Pb₃S₂Se₄Sn₃ [C2, #5] by DFT (LDA) (remark: doubtful: it includes the strain energy of another functional's geometry) => mixing energy relative to Pb₃SSe₂ and Sn₃SSe₂ in the Immm structure -0.671 meV per atom